Task: estimate the SevenNet-l3i5 (machine-learned potential) result for Si substituting for N (next to 1 Ge and 3 Zn) in ZnGeN2 (R3m) (under -0.8% of biaxial strain in the (0001) plane (on the ordered crystal's own axes), 1 in 14).
Answer: energy of substitution 3.53 eV

Q: What does DFT (PBE) give for the point defect Se_Te in CdTe (1 of 16 replaced)?
A: The energy of substitution is -0.26 eV.

Q: What does DFT (PBEsol) give for the point defect As_N (next to 1 Hf and 5 Ti) in ordered Hf0.5Ti1.5N (Amm2) (1 of 8 replaced)?
A: The energy of substitution is 4.26 eV.

Task: estimate the PET-OMAD-S (machine-learned potential) result for the point defect P_Se (site 2 of 5) in Se5Ta2Te3W2 (P3m1) (1 of 15 replaced) (remark: doubtful: it includes the strain energy of another functional's geometry).
Answer: energy of substitution 1.25 eV

Q: What does r2SCAN meta-GGA give for Cl substituting for S in TaWSSe3 (P3m1) (1 in 4) (remark: doubtful: it includes the strain energy of another functional's geometry)?
A: The energy of substitution is -0.62 eV.

Task: estimate the DFT (PBEsol) result for the point defect O_H in H4Li4Rh (I4/m) (1 of 16 replaced).
Answer: energy of substitution -3.54 eV

Task: estimate the SevenNet-l3i5+D3(BJ) (machine-learned potential) result for Ga substituting for Sn (site 1 of 2) in MgCdSn2O6 (R3) (1 in 8).
Answer: energy of substitution 0.78 eV

Task: estimate the MACE-MPA-0 (machine-learned potential) result for the point defect Mg_Sr in cubic O3SrTi (1 of 7 replaced).
Answer: energy of substitution 3.24 eV

Task: estimate the SCAN result for the point defect Cd_Al in AlB2N3 (I-4m2) (1 of 5 replaced) (remark: doubtful: it includes the strain energy of another functional's geometry).
Answer: energy of substitution 7.14 eV

Q: What does DFT (PBEsol) give for the point defect Al_Mn in MnTe (P6_3/mmc) (1 of 18 replaced)?
A: The energy of substitution is 0.07 eV.

Q: What does MACE-MPA-0 (machine-learned potential) give for Mo substituting for Ta in WC-type TaC (P-6m2) (1 in 18)?
A: The energy of substitution is 0.23 eV.

Task: estimate the PW91 result for S substituting for Sb (site 3 of 4) in In5AlAs2Sb4 (P3m1) (1 in 16) (remark: doubtful: it includes the strain energy of another functional's geometry).
Answer: energy of substitution -0.41 eV

Task: estimate the PET-MAD-S 1.6 (machine-learned potential) result for the point defect Al_Si (site 2 of 3) in C2SiW (P3m1) (1 of 12 replaced).
Answer: energy of substitution 0.29 eV

Task: estimate the SevenNet-0 (machine-learned potential) result for the point defect F_O (2-fold site) in Ba2Cu2LaO8Ta (P4/mmm) (1 of 16 replaced).
Answer: energy of substitution -0.87 eV

Q: What does PET-OMat-S (machine-learned potential) give for the point defect Ta_Ti in NiSi2Ti (P4/mmm) (1 of 8 replaced)?
A: The energy of substitution is 0.91 eV.

Task: estimate the r2SCAN meta-GGA result for the point defect As_Ge (site 6 of 7) in ordered Ge0.875Sn0.125 (P3m1) (1 of 28 replaced) (remark: doubtful: it includes the strain energy of another functional's geometry).
Answer: energy of substitution 0.39 eV